First-principles data

| crystal | system | theory | remark | r(F–Mo) for the newly formed bond, product [Å] | r(W–O) for the newly formed bond, product [Å] |
|---|---|---|---|---|---|
| clean (010) facet of α-MoO₃ | ligand transfer O* + WOF4 → O-WOF3* + F*, which hands F to a top Mo atom (originally bonded to 6 O), lateral cell area of 1.29 nm² | r2SCAN+rVV10 | the slab may be too thin | 1.90 | 1.95 |